Y4Ni2Ru (C2/m, No. 12), Ru-99 Mossbauer data by r²SCAN -> Ru Mössbauer isomer shift with respect to ruthenium metal 0.23 mm/s, e²qQ for Ru -0.61 mm/s, zz component of the Ru electric-field-gradient tensor in its principal axis system -7.91 ×10²¹ V/m², ruthenium electric field gradient (EFG) asymmetry parameter 0.82
VFeRuSi (F-43m), 99Ru Mössbauer spectrum by r²SCAN -> Ru Mössbauer isomer shift with respect to ruthenium metal -0.13 mm/s, e²qQ for Ru -0.02 mm/s, zz component of the Ru electric-field-gradient tensor in its principal axis system -0.25 ×10²¹ V/m², ruthenium electric field gradient (EFG) asymmetry parameter 0.00
Ta2VRu (Fm-3m, No. 225), Ru-99 Mossbauer data by r²SCAN -> Ru Mössbauer isomer shift with respect to ruthenium metal 0.15 mm/s, e²qQ for Ru 0.00 mm/s
Ca2RuPdSn4 (Amm2, No. 38), Ru-99 Mossbauer data by r²SCAN -> Ru Mössbauer isomer shift with respect to ruthenium metal -0.54 mm/s, e²qQ for Ru -0.34 mm/s, zz component of the Ru electric-field-gradient tensor in its principal axis system -4.42 ×10²¹ V/m², ruthenium electric field gradient (EFG) asymmetry parameter 0.58